First-principles data

Compound & Symmetry & System & Method & Result \\
\hline
monoclinic intermetallic W2Ga2Al7 & C2/m, #12 & (010) surface plane, 12.2 Å film & hybrid DFT (HSE06) & electronic DOS in a window of about ±0.2 eV centered on the Fermi energy 0.398 states/eV per atom \\
Rh4Cu & R-3m & - & PET-OMAD-S (machine-learned potential) & bulk elastic modulus 257 GPa \\
6H-SiC & P6_3mc, #186 & O atom occupying a C lattice site (site 3 of 3), 1 in 24 & DFT (r2SCAN) & a-axis lattice constant 3.085 Å; c 15.12 Å; ΔV_atom/V_atom 0.498 % \\
tetragonal Sr2H2BrI & P4mm, #99 & Cl atom occupying an I lattice site, 1 in 8 & DFT (r2SCAN) & a-axis lattice constant 4.231 Å; c 8.090 Å; average distance from the impurity site to the 18 nearest atoms 3.769 Å; ΔV_atom/V_atom -0.770 % \\
hexagonal intermetallic LaPd2Al3 & P6/mmm, #191 & - & BLYP & electronic DOS in a window of about ±0.4 eV centered on the Fermi energy 0.474 states/eV per atom \\
rhombohedral intermetallic Mg5Bi & R32, #155 & (10-10) surface plane, 9.6 Å film & hybrid DFT (HSE06) & computed band gap 0.00 eV \\
monoclinic CoVS3 (cobalt vanadium sulfide) & P2_1/m, #11 & (100) surface plane, 5.8 Å film & DFT (r2SCAN) & mean nearest-neighbour (NN) spacing 2.212 Å; extent of the slab's atomic coordinates along the surface normal 5.505 Å; closest atom–atom distance 2.117 Å \\
hexagonal Ta3AlB8 (tantalum aluminum boride) & P6/mmm, #191 & neutral antisite Ta on the Al sublattice, 48-atom cell, from the pure elements & MACE-MPA-0 (machine-learned potential) & E_form -1.70 eV \\
tetragonal HgGa2Po4 & I-42m, #121 & - & DFT (r2SCAN) & a-axis lattice constant 6.178 Å; c 12.93 Å; calculated density 7.916 g/cm3; mean nearest-neighbour (NN) spacing 2.785 Å; closest atom–atom distance 2.761 Å \\
monoclinic ordered Sn0.4Ge0.6S0.2Te0.5Se0.3 & Pm, #6 & - & DFT (PBEsol) & calculated density 6.027 g/cm3; mean nearest-neighbour (NN) spacing 2.759 Å; a-axis lattice constant 7.130 Å; b 4.120 Å; c 17.51 Å; conventional unit cell angle β 97.78 deg \\
orthorhombic intermetallic AgCuAu2Sn2 & Cmme, #67 & (010) surface plane, 6.6 Å film & DFT (r2SCAN) & mean nearest-neighbour (NN) spacing 2.767 Å; extent of the slab's atomic coordinates along the surface normal 4.162 Å; closest atom–atom distance 2.708 Å \\
tetragonal intermetallic Ni4AgAl5 & P4/mmm, #123 & - & DFT (PBEsol) & electronic DOS in a window of about ±0.2 eV centered on the Fermi energy 0.373 states/eV per atom \\